Simulation summary

Calculations on rhombohedral NiYNS (R3̄m) with r²SCAN+D3(BJ) yield an E_f of -0.9 eV per atom.
Calculations on rhombohedral AlRhF₆ (R3̄) with GGA-PBEsol yield an E_f of -2.5 eV per atom.
Calculations on rhombohedral Ga₃InN₄ (R3m) with PBEsol+D3(BJ) (remark: doubtful: it includes the strain energy of another functional's geometry) yield an E_f of -0.5 eV per atom.
Calculations on BaSr2CaSeS3 (Pm) with optB88-vdW yield an E_f of -2.5 eV per atom.
With PET-MAD-S 1.6 (machine-learned potential), we obtain for orthorhombic Be₄Te₃Se (Amm2) an E_f of -0.5 eV per atom.
With rev-vdW-DF2, we obtain for Ag2CdGeSe4 (I-4) (remark: doubtful: it includes the strain energy of another functional's geometry) an E_f of -0.3 eV per atom.
With mBEEF, we obtain for rhombohedral BiCd₂ScO₆ (R3) an E_f of -1.8 eV per atom.
With TM, we obtain for rhombohedral RhNaTe₂ (R3̄m) an E_f of -0.6 eV per atom.
Calculations on tetragonal Ta₂Ge (I4/mmm) with LDA yield an E_f of -0.2 eV per atom.
With r²SCAN, we obtain for Au2In3Sb (R3m) an E_f of -0.2 eV per atom.
Calculations on Ge5SSe3Te (I4mm) with PET-OMAD-S (machine-learned potential) yield an E_f of -0.2 eV per atom.
Calculations on HgGaCl4 (P-1) with r²SCAN+D3(BJ) yield an E_f of -1.2 eV per atom.
Calculations on hexagonal Ga₃ZnTi₃Ge₂ (P6̄2m) with HSE (remark: doubtful: it includes the strain energy of another functional's geometry) yield an E_f of -0.2 eV per atom.
Calculations on tetragonal Cd₂SPo (I4̄2d) with HSE yield an E_f of -0.6 eV per atom.
With GGA-PBEsol, we obtain for rhombohedral GaIn₃P₃As (R3m) an E_f of -0.2 eV per atom.
Calculations on cubic PtLi₂Sb (F4̄3m) with rev-vdW-DF2 yield an E_f of -0.6 eV per atom.
With GGA-PBEsol, we obtain for cubic double perovskite TaScBa₂O₆ an E_f of -3.3 eV per atom.
With rVV10, we obtain for rhombohedral YCaSe₂ (R3̄m) an E_f of -1.9 eV per atom.
Calculations on rhombohedral Pt₃Mg₂As (R3̄m) with HSE yield an E_f of -0.8 eV per atom.
Calculations on orthorhombic Pd₈Zr₃Hf (Immm) with PET-OMAD-S (machine-learned potential) yield an E_f of -0.8 eV per atom.
With r²SCAN+D3(BJ)-ATM, we obtain for cubic LiBC₄As₄ (P4̄3m) an E_f of 1.1 eV per atom.
With rMS-RPBEl, we obtain for trigonal Bi₄Mg₅Sr (P3̄m1) an E_f of -0.4 eV per atom.
With r²SCAN, we obtain for hexagonal Au₂Pd₃Sr (P6/mmm) an E_f of -0.5 eV per atom.
Calculations on NiAuAg2 (R3m) with SOGGA (remark: doubtful: it includes the strain energy of another functional's geometry) yield an E_f of 0.1 eV per atom.